First-principles data

TlPt3O4 in Fm-3m
functional: HSE06
calculated band gap Eg: 2.4 eV

B2O11Si4 in C2/m
functional: HSE06
calculated band gap Eg: 7.4 eV

Au2SiTe4Zn in I-4
functional: HSE06
calculated band gap Eg: 0.6 eV

As4Sr3Te4 in Pmn21
functional: r²SCAN+rVV10
calculated band gap Eg: 0.7 eV